Calculated properties

NaO6RhSr2 [P21] by DFT-r2SCAN -> atomic volume 14 A^3/atom